{"formula": "alpha-gallium(III) nitride", "case": "Ni_Ga defect, charge -1, spin 1, about C1 symmetry, nucleus: Ga with 4 N at 1.90 to 1.96 Å, 3.17 Å from the atom with the most spin", "xc": "HSE06", "remark": "the isotropic part lacks core polarization", "⁶⁹Ga isotropic hyperfine coupling [MHz]": 12.0, "⁶⁹Ga anisotropic hyperfine parameter b (A∥ = a + 2b) [MHz]": 0.97}